Computed values

| compound | symmetry | case | method | energy of formation [eV] |
|---|---|---|---|---|
| InGa$_{2}$Al$_{3}$N$_{6}$ | Cm, No. 8 | neutral Ga-site vacancy (site 2 of 2), relative to the pure elements, supercell of 36 atoms | DFT (PBE) | 6.94 |